1. cubic indium(III) phosphide in F$\bar{4}$3m, cubic, point defect C$_{\mathrm{In}}$, 1E20 defects/cc, defect charge +1, free-carrier scattering off: HSE06 (partly with r2SCAN force constants) + T-matrix and Boltzmann transport (remark: the same calculation in r2SCAN missed its lab check on dopants that give free carriers; the defect's scattering is probably a little low) mean phonon-defect scattering rate τ⁻¹ at a frequency of 0.5 THz 0.061 ns⁻¹, mean phonon-defect scattering rate τ⁻¹ at a frequency of 1 THz 1.4 ns⁻¹, mean phonon-defect scattering rate τ⁻¹ at a frequency of 1.5 THz 13 ns⁻¹, mean phonon-defect scattering rate τ⁻¹ at a frequency of 2 THz 43 ns⁻¹, mean phonon-defect scattering rate τ⁻¹ at a frequency of 3 THz 84 ns⁻¹
2. a-Si$_{3}$N$_{4}$ with an areal density of 4.3 per nm² for NH$_{2}$ and 4.3 per nm² for NH, reaction N-H* + HfCl4 → N-HfCl3* + HCl at a full inhibitor layer of hexafluoroacetylacetone (enol) (bound by Hhfac + NH2* → C5HO2F6* + NH3; 1.7 per nm²), 1.16 nm² supercell, gas pressure 10 Pa: transition-state theory on HSE06-D3(BJ)//r2SCAN+rVV10 (remark: not checked against measurements; its edge-sharing tetrahedra may be unusually reactive; one patch of a glass that a learned potential made; the slab has a lower form; with estimated vibrations) log10 of the net turnover frequency in s⁻¹ at 150 °C, neglecting competing reactions -12.3, log10 of the net turnover frequency in s⁻¹ at 250 °C, neglecting competing reactions -10.3, log10 of the net turnover frequency in s⁻¹ at 350 °C, neglecting competing reactions -8.9
3. (NH$_{2}$ + H)/AlN(10$\bar{1}$0) at full coverage (one NH$_{2}$ atop each surface Al, one H atop each surface N), band of the Al-N stretch of NH2 bonded to Al and Hf (one mode per cell) at the reacting site after the step N-H* + HfCl4 → N-HfCl3* + HCl, cell area 0.9 nm²: DFT (PBEsol) (remark: the product may have lower forms) average length of the stretching bonds 1.915 angstrom
4. the gas-phase reaction ZnH(SiH3) → ZnH + SiH3: ωB97M-V//PBE0-D3(BJ) bond dissociation enthalpy (BDE) at 298 K 292.9 kJ/mol, Gibbs free energy of reaction at 298 K and 1 bar 249 kJ/mol, Gibbs free energy of reaction at 500 K and 1 bar 220 kJ/mol, Gibbs free energy of reaction at 700 K and 1 bar 192 kJ/mol
5. CH$_{2}$C(CH)N* → CHC(CH)N* + H* on Mo(111): RPBE//rev-vdW-DF2 (remark: not checked against measurements) Δ$_{r}$E for separately adsorbed species -0.18 eV
6. reaction CH$_{3}$CH(a) → CH$_{3}$C(a) + H(a) on IrSi(011), Si termination, b < a < c axis convention: harmonic transition-state theory on optB88-vdW//rev-vdW-DF2 (remark: the same calculation in rev-vdW-DF2 missed its lab check on barriers) log10 of the rate constant of the forward reaction in s⁻¹ at 200 °C 1.5, log10 of the rate constant of the forward reaction in s⁻¹ at 300 °C 3.5, log10 of the rate constant of the forward reaction in s⁻¹ at 400 °C 5.0, log10 of the backward rate constant in site⁻¹ s⁻¹ at 300 °C and unit coverages 6.3
7. gas-phase reaction Si(NMe2)4 + NH3 → Si(NH2)(NMe2)3 + HNMe2: ωB97M-V//PBE0-D3(BJ) (remark: not checked against measurements; the barrier from the reactants' complex may be much higher) ΔH^‡ at 298 K for one step, referenced to isolated reactants 153.0 kJ/mol, ΔG‡ (298 K, 1 bar), one step, relative to separated reactants 202 kJ/mol, ΔG‡ (500 K, 1 bar), one step, relative to separated reactants 234 kJ/mol, ΔG‡ (700 K, 1 bar), one step, relative to separated reactants 265 kJ/mol
8. the reaction HCN* → CN* + H* on Ni(111): harmonic transition-state theory on rev-vdW-DF2 (remark: this method missed its lab check on barriers) log10 of the rate constant of the forward reaction in s⁻¹ at 200 °C 3.8, log10 of the rate constant of the forward reaction in s⁻¹ at 300 °C 5.6, log10 of the rate constant of the forward reaction in s⁻¹ at 400 °C 6.9, log10 of the backward rate constant in site⁻¹ s⁻¹ at 300 °C and unit coverages 5.2, log10 γ at 300 °C, γ = reaction probability per gas-surface collision 0.0
9. amorphous-state AlF$_{3}$, reaction Al* + 3 F* + 2 HNMe2(g) → Al vacancy + AlF(NMe2)2(g) + 2 HF(g) at a top Al atom (originally bonded to 5 F), 1.39 nm² surface cell: rev-vdW-DF2//r2SCAN+rVV10 (remark: r2SCAN+rVV10 missed its lab check on which materials etch; one site of one small amorphous model) overall reaction energy per removed atom 5.60 eV
10. amorphous HfO2 with 6.7 OH per nm², reaction O-H* + MoO2Cl2 → O-MoO2Cl* + HCl at a full inhibitor layer of ethanol (bound by EtOH + OH* → C2H5O* + H2O; 5.9 per nm²), 1.19 nm² cell, gas at 10 Pa: transition-state theory on HSE06-D3(BJ)//r2SCAN+rVV10 (remark: not checked against measurements; a surface atom is drawn up, over an unknown barrier; from a constrained structure, not a true saddle; one patch of a glass that a learned potential made; the separated products may be too high; the true top may be higher; with estimated vibrations) log10 of the net turnover frequency in s⁻¹ at 250 °C, neglecting competing reactions -4.8, log10 of the net turnover frequency in s⁻¹ at 400 °C, neglecting competing reactions -3.9, log10 of the net turnover frequency in s⁻¹ at 550 °C, neglecting competing reactions -3.3
11. reaction CH$_{3}$CCH$_{3}$(a) → CH$_{3}$CCH$_{2}$(a) + H(a) on Al-terminated γ-TiAl(110): optB88-vdW//rev-vdW-DF2 (remark: the same calculation in rev-vdW-DF2 missed its lab check) activation energy from the adsorbed reactant 1.05 eV
12. gas-phase reaction [ZnCl(OH)]2 → 2 ZnCl(OH): a collision-limit estimate on PBE0-D3(BJ) (remark: not checked against measurements) upper-bound log10 k(p→∞) at 200 °C, with k in s⁻¹ 0.0, upper-bound log10 k(p→∞) at 300 °C, with k in s⁻¹ 3.2, upper-bound log10 k(p→∞) at 400 °C, with k in s⁻¹ 5.5
13. wurtzite AlN with La on 8.33% of the cation sites, with the dopants confined to every second basal plane, stress-free, Al44La4N48 cell: r2SCAN meta-GGA (remark: the same calculation in r2SCAN+rVV10 missed its lab check) basal-plane high-frequency permittivity ε$_{∞}$,11, 3 ∥ c 4.67, optical dielectric constant along the c-axis 4.75
14. the aqueous conversion of [Ce(C3H3O4)(H2O)7]²⁺ (capped square antiprismatic, doublet, ligand bound by 2 carboxyl O, protonated at carboxyl O) to [Ce(C3H3O4)(H2O)7]²⁺ (square antiprismatic, doublet, ligand bound by 1 carboxyl O, protonated at carboxyl O), ligand, in any protonation state: malonate: r2SCAN-D4/SMD//B3LYP-D4 with no outer waters (remark: not checked against measurements; Ce's f orbital was held fixed, which can move it by several kJ/mol) Gibbs energy change under standard-state conditions at 25 °C 2.2 kJ/mol
15. monoclinic zirconium oxide in P2$_{1}$/c, monoclinic, point defect Tc$_{\mathrm{Zr}}$, lowest-energy configuration for each charge state: DD-r2SCAN (remark: the supercell may bias an open shell's anisotropy; not checked against measurements) biaxial strain coefficient of the formation energy ((001) plane, tensile strain positive) in charge state -1, Fermi energy at the valence-band maximum 16 meV/%, formation energy change per unit tensile strain under [100] uniaxial stress, q = -1, E$_{F}$ at the valence band maximum -60 meV/%
16. intermediate of the gas-phase protolysis Si(CH3)3(N(CH3)2) + HI → SiI(CH3)3 + HN(CH3)2, singlet state, with the old Si-N and the new H-N as its only reacting bonds: ωB97X-D3(BJ) length of the Si–N bond that is cleaved in the reaction 1.85 angstrom, MBO of the Si–N bond that breaks in the reaction 0.80, length of the H–I bond that is cleaved in the reaction 2.17 angstrom, MBO of the H–I bond that breaks in the reaction 0.53, distance between the Si and I atoms that become bonded in the reaction 4.08 angstrom, bond order (Mayer) of the Si–I bond formed on going from reactants to products 0.04
17. a-InGaZnO$_{4}$:O_i, at a site where it rests at charge 0 as a peroxide ion, with O bonded to In at 2.15 Å, Ga at 2.20 Å, In at 2.30 Å, and O bonded to Ga at 1.95 Å, Zn at 2.13 Å: HSE06 hybrid DFT (remark: a learned potential made the glass; not checked against measurements, and a related check on crystals missed; a single hole may be bound too weakly; one site in one model; includes a lasting rearrangement of the glass) effective correlation energy U_eff -1.49 eV
18. the reaction Ta(NH3)F2* → TaF2* + NH3* on N-terminated ε-TaN(10-11): optB88-vdW//rev-vdW-DF2 (remark: the same calculation in rev-vdW-DF2 missed its lab check; the barrier may be too low, as DFT didn't follow the whole path) activation energy from the adsorbed reactant 0.41 eV
19. amorphous mixed oxide of indium, gallium and zinc in the atomic proportions 1:1:4, O atom (neighbours Zn at 1.88 Å (which has 4 O), In at 2.06 Å (3 O), In at 2.14 Å (5 O); 2.91 Å from the defect) at an O vacancy holding one H (charge 0; as H on metal; the missing O was bonded to 2 In and 2 Zn; nearest metals In at 1.9 Å, In at 2.2 Å, Zn at 2.3 Å, Zn at 2.5 Å and In at 3.5 Å): LAK on r2SCAN geometries (remark: not checked against measurements; a learned potential made the glass; it may ionize in a larger cell; this form is never the stable one in HSE06) ¹⁷O isotropic hyperfine coupling constant -63.2 MHz, ¹⁷O hyperfine principal value (smallest in magnitude) -51.4 MHz, principal value of A(¹⁷O) with the second-largest magnitude -51.7 MHz, ¹⁷O HFC tensor principal value of greatest magnitude -86.6 MHz
20. aqueous oxidation of the Si-C bond of Si(OSiH3)3-CH3 (a cluster model of a low-k organosilicate) by peracetic acid, extra explicit H2O: 3, etchant: 1 mol/L, reaction type: multistep oxidation: ωB97M-V/SMD//B3LYP-D4 (remark: this method missed its lab check; probably too high, as this functional overestimates saddles with a long O-O bond) Gibbs energy of the second transition state relative to the separated reactants (C-O forms, Si-C breaks, O-O breaks and H transfer, 25 °C) 169.8 kJ/mol
21. gas-phase reaction Zr(NMe2)3(hmds) → Zr(NMe2)3 + hmds, hmds: bis(trimethylsilyl)amido: ωB97M(2)//PBE0-D3(BJ) (remark: not checked against measurements) bond dissociation enthalpy (BDE) at 298 K 467.8 kJ/mol
22. an O vacancy in amorphous Ga-Zn oxide (Ga:Zn = 1:5), 150-atom sample no. 1: HISS + transition-state theory with r2SCAN prefactors (remark: a learned potential made the glass; not checked against measurements) E$_{a}$ from an Arrhenius fit of the defect diffusivity over 100–400 °C, charge state +2 1.50 eV, log10 D$_{0}$ (cm²/s), q = +2, 100–400 °C -1.6
23. RuAl (ruthenium monoaluminide) in Pm$\bar{3}$m, cubic, V_Al–H complex, H coordinated by 1 Ru and 1 Al, one Ru atom displaced from its own site onto the Al sublattice: r2SCAN meta-GGA (remark: not checked against measurements; the lone vacancy reconstructs, with one Ru atom moved from its own site to a site of Al) binding energy E$_{b}$ between the vacancy and the H interstitial (zero-point vibrations omitted, positive if binding is favourable) 0.57 eV, E$_{b}$ of interstitial H to the vacancy (with ZPE, E$_{b}$ > 0 for attraction) 0.63 eV
24. gas-phase dissociative electron attachment e⁻ + Si(OH)2(OMe)2 → Si(OH)(OMe)2 + OH⁻: ωB97M-V//ωB97X-D3(BJ) (remark: not checked against measurements) reaction threshold energy from thermochemistry at 0 K 4.22 eV